{"formula": "first intermediate in the aqueous cleavage of the Si-N bond of Si(CH2SiH3)(OH)2-NHSiH3 (a cluster model of SiCN) by F⁻ with NH4⁺", "case": "3 further explicit waters, etchant at 1 mol/L, its parts already together, associative path; at this point: adduct", "xc": "B3LYP-D4/C-PCM", "Si-N distance (bond to the leaving group) [Å]": 1.742, "Si-F distance (new bond) [Å]": 1.870, "angle between the new bond and the bond to the leaving group [degrees]": 85}
{"formula": "EtCp–SiI2 bond scission in adsorbed cyclo[C(CH2CH3)(SiI2)CHCHCHCH] on Co/Si-terminated CoSi2(110) (both fragments adsorbed)", "xc": "harmonic transition-state theory on optB88-vdW//rev-vdW-DF2", "remark": "the same calculation in rev-vdW-DF2 missed its lab check on barriers", "log10 of the forward rate constant in s⁻¹ (200 °C)": 8.3, "log10 of the forward rate constant in s⁻¹ (300 °C)": 9.5, "log10 of the forward rate constant in s⁻¹ (400 °C)": 10.3}
{"formula": "surface step SiCl2OC(CH3)(CHC(CH3)(O))* → Cl* + SiClOC(CH3)(CHC(CH3)(O))* on Sc/Si-terminated ScSi (010) (cell setting c < a < b)", "xc": "RPBE//rev-vdW-DF2", "activation barrier from the adsorbed reactant [eV]": 0.07}
{"formula": "InGaZnO4 quenched into the amorphous state at 3 K ps⁻¹", "case": "O atom (bonded to 2 In, 1 Ga and 1 Zn at 1.92 to 2.52 Å), defect-free, quenched sample 6", "xc": "LAK on r2SCAN geometries", "remark": "such values missed their lab check; a learned potential made the glass", "quadrupole coupling C_Q of ¹⁷O [MHz]": -2.35}
{"formula": "hafnium zirconate (HfZrO4)", "sg": "Pc", "case": "Fe atom occupying a Hf lattice site, net spin 5 μB at charge -1 and 4 μB at charge -2", "xc": "HSE06 + one-dimensional multiphonon theory", "remark": "from an extrapolated curve; such values missed their lab check badly, and real capture can be far faster", "direct multiphonon capture cross-section at 300 K (electron capture at charge -1) [cm²]": 1.1e-21, "direct multiphonon capture cross-section at 150 K (electron capture at charge -1) [cm²]": 1.1e-22, "direct multiphonon capture cross-section at 450 K (electron capture at charge -1) [cm²]": 6.7e-21, "direct multiphonon capture coefficient at 300 K (electron capture at charge -1) [cm³/s]": 9.5e-15, "activation energy of the capture cross-section near 300 K (electron capture at charge -1) [eV]": 0.11}
{"formula": "InAl7N8", "sg": "Cm", "case": "interstitial Mo, an ordered alloy", "xc": "r2SCAN with HSE06 band edges", "remark": "a lower state may be missing; less sure for a partly filled d or f shell; the host's gap may be too narrow", "transition level below conduction band (+1/0) [eV]": 0.55}
{"formula": "parallel bilayer of Bi2SeTe2 in AbCaB CaBcA stacking", "case": "sites lettered from the bottom, anions in capitals", "xc": "r2SCAN+rVV10", "interlayer spacing between the facing atomic planes [Å]": 3.107, "interlayer shear mode of rigid layers [cm-1]": 11.2, "interlayer breathing mode of rigid layers [cm-1]": 16.4}
{"formula": "V_O–2H complex near the o-Hf0.5Zr0.5O2(100)/a-SiO2 interface", "case": "0.3 Å into the orthorhombic Hf0.5Zr0.5O2 from interface 1", "xc": "r²SCAN", "remark": "one site in one model; its depth differs with its charge; not checked against measurements", "binding energy (positive if bound) relative to 2 free H atoms (charge +2 before and after) [eV]": 5.06, "binding energy (positive if bound) relative to 2 free H atoms (Fermi level at mid-gap of orthorhombic Hf0.5Zr0.5O2) [eV]": 5.06}
{"formula": "bare Ta(110)", "case": "ordered monolayer of the sulfonic acid C18H38O3S (R-SO3H → RSO3* + ½ H2, R = octadecyl), 4.35 molecules per nm², 1 per cell", "xc": "optB88-vdW on rev-vdW-DF2 geometries", "remark": "this kind of calculation missed its lab check; such changes were mostly too negative; noisy by about 0.05 eV; its size may be too small, as electrons can leak through the layer", "change in work function on coating [eV]": -3.36}
{"formula": "beta-trisilicon tetranitride", "case": "Al atom occupying a Si lattice site, neutral, 1 unpaired electron", "xc": "HSE", "remark": "its small supercell probably lowers the symmetry", "on-site force constant of Al (softest direction) [eV/Å²]": 17.8, "on-site force constant of Al (intermediate direction) [eV/Å²]": 27.7, "on-site force constant of Al (stiffest direction) [eV/Å²]": 31.2}
{"formula": "amorphous phase of In-Ga-Zn-O with 2:1:3 cation stoichiometry", "case": "O atom (bonded to 2 In and 2 Zn; 3.85 Å from the defect) at an O vacancy (charge 0; the missing O was bonded to 3 In; nearest metals In at 1.9 Å, In at 2.0 Å, In at 2.6 Å, Ga at 2.7 Å and Ga at 3.2 Å)", "xc": "r²SCAN", "remark": "not checked against measurements; a learned potential made the glass; with the core hole its sign may differ", "initial-state O 1s binding-energy shift (relative to its element's mean in the defect-free film) [eV]": -0.08, "initial-state O 1s binding-energy shift (relative to the same atom without the defect) [eV]": -0.10}
{"formula": "In-Zn-O in the amorphous phase (In:Zn at. ratio 5:1)", "case": "O atom (bonded to 3 In and 2 Zn; 2.85 Å from the defect) at interstitial H (charge -1; as H on metal; nearest metals In at 1.8 Å, In at 1.9 Å, Zn at 2.2 Å, Zn at 3.5 Å and In at 3.5 Å)", "xc": "r²SCAN", "remark": "not checked against measurements; a learned potential made the glass; usually not the lowest form at this charge; without the cell's charged background, about 0.2 eV higher per unit of positive charge; with the core hole its sign may differ", "initial-state O 1s binding-energy shift (relative to its element's mean in the defect-free film) [eV]": 0.10, "initial-state O 1s binding-energy shift (relative to the same atom without the defect) [eV]": -0.01}
{"formula": "clean MgO(100) surface", "case": "ordered monolayer of the carboxylic acid C13H26O2 (R-COOH → RCOO* + H*, R = dodecyl, H* on a surface anion), 3.25 molecules per nm², 2 per cell", "xc": "rev-vdW-DF2", "number of gauche bonds in the tails [per cell]": 0, "mean number of bonds to the surface [per molecule]": 2, "mean bond length from the molecule's O to the surface's Mg [Å]": 2.08}
{"formula": "a-SiO2 (4.1 OH/nm²)", "case": "band of the O-H stretch of hydrogen-bonded OH bonded to Si (the highest in wavenumber of 3 such; one mode per cell) at the reacting site after the step O-H* + SiMe3(NC4H8) → O-SiMe2(NC4H8)* + CH4, 1.5 nm² cell", "xc": "r2SCAN+rVV10", "remark": "not checked against measurements; one small patch, and a learned potential made the glass; the product may have lower forms", "infrared intensity (per cell, field normal to the surface) [km/mol]": 12}
{"formula": "Ga-Zn-O in the amorphous phase (Ga:Zn at. ratio 1:2)", "case": "H atom (neighbours Ga at 1.60 Å (which has 3 O), Zn at 1.82 Å (3 O); nearest O at 2.64 and 2.66 Å) at an O vacancy holding one H (charge 0; as H on metal; the missing O was bonded to 2 Ga and 1 Zn; nearest metals Zn at 1.6 Å, Ga at 2.0 Å, Ga at 2.6 Å, Ga at 3.2 Å and Zn at 3.2 Å)", "xc": "LAK on r2SCAN geometries", "remark": "not checked against measurements; a learned potential made the glass; it may ionize in a larger cell; this form is never the stable one in HSE06", "isotropic ¹H hyperfine coupling [MHz]": 5.5, "principal ¹H hyperfine value (smallest in size) [MHz]": 4.5, "principal ¹H hyperfine value (middle in size) [MHz]": 4.8, "principal ¹H hyperfine value (largest in size) [MHz]": 7.4}
{"formula": "gas-phase oxidative addition Rh(C2H4)2(acac) + SiH2Cl2 → Rh(SiH2Cl)(C2H4)2(acac)Cl", "case": "acac: acetylacetonate", "xc": "ωB97X-D3(BJ)", "reaction entropy at 298 K and 1 bar [J/(mol K)]": -159.6, "zero-point contribution to the reaction enthalpy [kJ/mol]": 3.1}
{"formula": "clean Ni(111)", "case": "N atom (in C6H18N3Ti; bonded to 2 C and Ti, and to Ni of the surface) of the adsorbed product of the step Ti(NMe2)4 → Ti(NMe2)3* + NMe2*, coverage 1.20 per nm²", "xc": "RPBE ΔSCF on r2SCAN+rVV10 geometries", "remark": "its lab check passed, but had no case like this; the product may have lower forms", "core-level N 1s binding energy (from the Fermi level, calibrated to one measured line) [eV]": 398.34}
{"formula": "orthorhombic Pmc2₁ MgZnO2 with Ga at 1.3×10²¹ cm⁻³ on 6.25% of Zn sites", "case": "ordered alloy, periodic array of neutral dopants, at the undoped r2SCAN lattice, no spin-orbit coupling", "xc": "r²SCAN", "remark": "the same calculation in HSE06 missed its lab check", "rise of the absorption edge (undoped host with as many electrons in rigid bands) [eV]": 1.109, "optical effective mass (undoped host with as many electrons in rigid bands) [m_e]": 0.506, "unscreened plasma energy (undoped host with as many electrons in rigid bands) [eV]": 1.90}
{"formula": "bixbyite diindium trioxide", "sg": "Ia-3", "case": "Sn-N pair (Sn_In–N_O), charge +1, C1 symmetry, atom: the defect's N, with 1 Sn and 3 In as neighbours", "xc": "r²SCAN", "on-site force constant (stiffest axis, with all other atoms held) [eV/Å²]": 18.8, "on-site force constant (middle axis, with all other atoms held) [eV/Å²]": 11.1, "on-site force constant (softest axis, with all other atoms held) [eV/Å²]": 6.42}
{"formula": "free-standing (101) slab of tetragonal (P42/nmc) ZrO2 with 6 cation layers", "case": "indexed on a 3.6 × 3.6 × 5.2 Å cell, with 2 H2O taken up on each face, doped with 2 La for Zr and 1 O vacancy per 45 Å² cell, dopants in the second cation layer", "xc": "LDA on r2SCAN+rVV10 geometries", "remark": "not checked against measurements; includes a lasting rearrangement of the host; sensitive to the arrangement of H", "change on doping in the vacuum-level step (face near the dopants minus far face) [eV]": -0.58}
{"formula": "H2O on Mo(110) with 8.9 preadsorbed Cl atoms per nm²", "case": "1.12 nm² cell", "xc": "r2SCAN+rVV10//rev-vdW-DF2", "remark": "the same calculation in rev-vdW-DF2 missed its lab check on clean surfaces; it binds differently on the clean surface", "change in adsorption energy from the clean surface (positive if weaker) [eV]": 0.59}
{"formula": "amorphous In-Ga-Zn oxide (In:Ga:Zn = 5:1:6)", "case": "O atom (bonded to 1 In, 1 Ga and 2 Zn; 3.39 Å from the defect) at interstitial H (charge +1; as a hydroxyl; nearest metals In at 2.4 Å, Zn at 2.5 Å, In at 2.6 Å, In at 2.7 Å and In at 3.0 Å)", "xc": "LAK on r2SCAN geometries", "remark": "such values missed their lab check; a learned potential made the glass; the sign means little, as η is near 1", "quadrupole coupling C_Q of ¹⁷O [MHz]": 3.32}
{"formula": "4H-SiC(0001) passivated with one OH group per surface silicon", "case": "gain peak (mostly the O-H stretch of hydrogen-bonded OH bonded to Si; the highest in wavenumber of 3 such) in the infrared difference spectrum (after less before, reacting groups only, field normal to the surface, 20 cm-1 line width) of the step O-H* + HfCl4 → O-HfCl3* + HCl, 1.0 nm² cell", "xc": "r2SCAN+rVV10", "remark": "an idealized termination; the product may have lower forms", "harmonic wavenumber [cm-1]": 3699}
{"formula": "titanium monosilicide (TiSi)", "sg": "Pnma", "case": "bromine trapped by the silicon vacancy, Br next to 5 Ti and 2 Si, including the vacancy's formation, Br taken from Br2 gas, removed Si referred to the pure element", "xc": "r2SCAN+rVV10 on rescaled r2SCAN geometries", "remark": "not checked against measurements", "solution energy (without zero-point energy) [eV]": 2.78, "solution energy (with zero-point energy from r2SCAN) [eV]": 2.81}